Computed values

Q: What does r²SCAN give for LiSiBO4 (Pc, No. 7)?
A: The electronic permittivity by r2SCAN is 2.60.

Q: What does r²SCAN give for PdRuMoO6 (P4_2nm, No. 102)?
A: The largest atomic moment is 0.81 μB, the magnetisation is 0.00 T and the size of the spin polarisation at Fermi level is 90 %.